Rb2CaGeI6 in Fm-3m | r2SCAN+rVV10 | formation energy: -1.3 eV/atom